| Formula | Space group | System | Theory | Remark | Result |
|---|---|---|---|---|---|
| W2MoPt | P4/mmm | - | LDA | doubtful | mean Fermi velocity ⟨vF⟩ 6.110 10⁵ m/s |
| MgSc2Ag | Fm-3m | in the unit cell of MgY2Ag | OFR2 | - | N(E) within ~0.2 eV of EF 1.079 states/eV per atom; mean Fermi velocity ⟨vF⟩ 3.277 10⁵ m/s |
| Ru2CdAl3 | Cmmm | - | SevenNet-l3i5 (machine-learned potential) | - | wavenumber of the lowest-lying optical phonon at the Brillouin zone centre (negative if imaginary) 69.22 cm⁻¹ |
| Sc3Sb2Se | Immm | -2.4% strain applied along the [100] axis | HSE06 | without LO-TO splitting | ω_max(Γ) 250 cm⁻¹ |